{"compound": "PdBa₂F₆", "space_group": "#64", "method": "r2SCAN+SOC", "remark": "The holes are so heavy that they may hop rather than move in bands, which the calculation assumes", "equilibrium electron-hole pair density of the undoped crystal at 900 K [cm^-3]": 7.2e+15}
{"compound": "AlGa₂Ir", "space_group": "#63", "method": "r2SCAN meta-GGA", "Vzz(Ir) [×10²¹ V/m²]": 20.7, "Ir-site field-gradient asymmetry parameter": 0.56, "absolute value of eQV_zz/h at the iridium nucleus [MHz]": 409, "frequency of the uppermost Ir NQR line [MHz]": 215}